Computed values

Calculations on Ta impurity in RuSi (ruthenium monosilicide) (Pm-3m) (rich limits from the elemental reference phases or the onset of spontaneous vacancy formation, neglecting secondary compound phases) with RPBE on r2SCAN geometries (remark: the same calculation in r2SCAN missed its lab check; this route is in doubt) yield an equilibrium E<sub>a</sub> for Ru-vacancy-assisted diffusion from the ground-state site, Ru-rich of 4.84 eV and an equilibrium activation energy for diffusion by the Ru vacancy mechanism, relative to its most stable site (Si-rich limit) of 3.73 eV.

Calculations on Sc impurity in Al3 Ru2 (I4/mmm) (rich limits from the elemental reference phases or the onset of spontaneous vacancy formation, neglecting secondary compound phases) with DFT-r2SCAN (remark: this method missed its lab check; this route is in doubt) yield an equilibrium E<sub>a</sub> for Ru-vacancy-assisted diffusion from the ground-state site, Ru-rich of 7.93 eV, an equilibrium activation energy for diffusion by the Al vacancy mechanism, relative to its most stable site (Ru-rich limit) of 3.23 eV, an equilibrium activation energy for diffusion by the Ru vacancy mechanism, relative to its most stable site (Al-rich limit) of 3.42 eV and an equilibrium E<sub>a</sub> for Al-vacancy-assisted diffusion from the ground-state site, Al-rich of 5.10 eV.